Computed values

compound, symmetry, method, result
orthorhombic TlZnMoF6 (thallium zinc molybdenum fluoride), "Imma, orthorhombic", r²SCAN+U, zz component of the Mo electric-field-gradient tensor in its principal axis system -3.78 ×10²¹ V/m²; quadrupole asymmetry parameter for molybdenum 0.61; magnitude of the Mo quadrupole coupling constant 2.01 MHz; highest-frequency Mo NQR line 0.567 MHz
PaP2O6F2, P-3m1, r²SCAN+rVV10, zz component of the P electric-field-gradient tensor in its principal axis system 5.97 ×10²¹ V/m²; quadrupole asymmetry parameter for phosphorus 0.00; zz component of the O electric-field-gradient tensor in its principal axis system 9.16 ×10²¹ V/m²; quadrupole asymmetry parameter for oxygen 0.16; magnitude of the O quadrupole coupling constant 5.67 MHz; highest-frequency O NQR line 1.69 MHz
rhombohedral CrHf3S6 (chromium hafnium sulfide), "R-3, rhombohedral", r2SCAN, zz component of the Cr electric-field-gradient tensor in its principal axis system -0.41 ×10²¹ V/m²; quadrupole asymmetry parameter for chromium 0.00; magnitude of the Cr quadrupole coupling constant 1.47 MHz; highest-frequency Cr NQR line 0.736 MHz; zz component of the S electric-field-gradient tensor in its principal axis system 2.59 ×10²¹ V/m²; quadrupole asymmetry parameter for sulfur 0.77
NaCu2TaSe4, P-42m, r²SCAN+rVV10, zz component of the Se electric-field-gradient tensor in its principal axis system 9.03 ×10²¹ V/m²; quadrupole asymmetry parameter for selenium 0.56
monoclinic CaZrFe2Si2C, "Cm, monoclinic", r2SCAN, zz component of the Ca electric-field-gradient tensor in its principal axis system -0.26 ×10²¹ V/m²; quadrupole asymmetry parameter for calcium 0.58; magnitude of the Ca quadrupole coupling constant 0.254 MHz; highest-frequency Ca NQR line 0.052 MHz; zz component of the Zr electric-field-gradient tensor in its principal axis system -2.66 ×10²¹ V/m²; quadrupole asymmetry parameter for zirconium 0.64
tetragonal BaRuZn2Ga intermetallic, "P4/mmm, tetragonal", r2SCAN, zz component of the Ba electric-field-gradient tensor in its principal axis system -0.06 ×10²¹ V/m²; quadrupole asymmetry parameter for barium 0.00; magnitude of the Ba quadrupole coupling constant 0.343 MHz; highest-frequency Ba NQR line 0.171 MHz; zz component of the Ru electric-field-gradient tensor in its principal axis system 0.43 ×10²¹ V/m²; quadrupole asymmetry parameter for ruthenium 0.00
monoclinic V3MnGa intermetallic, "C2/m, monoclinic", r2SCAN, zz component of the Mn electric-field-gradient tensor in its principal axis system -1.89 ×10²¹ V/m²; quadrupole asymmetry parameter for manganese 0.41; magnitude of the Mn quadrupole coupling constant 15.1 MHz; highest-frequency Mn NQR line 4.39 MHz; zz component of the Ga electric-field-gradient tensor in its principal axis system 4.43 ×10²¹ V/m²; quadrupole asymmetry parameter for gallium 0.54
triclinic C25H31O2Rh, "P1, triclinic", r²SCAN+rVV10, zz component of the Rh electric-field-gradient tensor in its principal axis system 6.33 ×10²¹ V/m²; quadrupole asymmetry parameter for rhodium 0.11
tetragonal SmCoSi (samarium cobalt silicide), "P4/nmm, tetragonal", r2SCAN, zz component of the Co electric-field-gradient tensor in its principal axis system -4.38 ×10²¹ V/m²; quadrupole asymmetry parameter for cobalt 0.86; magnitude of the Co quadrupole coupling constant 44.5 MHz; highest-frequency Co NQR line 8.77 MHz; zz component of the Si electric-field-gradient tensor in its principal axis system 0.89 ×10²¹ V/m²; quadrupole asymmetry parameter for silicon 0.36
trigonal PbEu3I8 (lead europium iodide), "P3m1, trigonal", r²SCAN+rVV10, zz component of the Pb electric-field-gradient tensor in its principal axis system 2.38 ×10²¹ V/m²; quadrupole asymmetry parameter for lead 0.00
orthorhombic Ba2Ag3In2 intermetallic, "Cmcm, orthorhombic", r2SCAN, zz component of the In electric-field-gradient tensor in its principal axis system -5.91 ×10²¹ V/m²; quadrupole asymmetry parameter for indium 0.76; magnitude of the In quadrupole coupling constant 110 MHz; highest-frequency In NQR line 17.5 MHz
rhombohedral Mn2Pd4GaSn intermetallic, "R-3m, rhombohedral", r2SCAN, zz component of the Mn electric-field-gradient tensor in its principal axis system 0.53 ×10²¹ V/m²; quadrupole asymmetry parameter for manganese 0.00; magnitude of the Mn quadrupole coupling constant 4.25 MHz; highest-frequency Mn NQR line 1.27 MHz; zz component of the Ga electric-field-gradient tensor in its principal axis system -0.82 ×10²¹ V/m²; quadrupole asymmetry parameter for gallium 0.00